DFT results

When Al2Ca4GaO10Sc (space group P21/c) is calculated with GGA-PBEsol, the heat of formation is -2.99 eV/atom.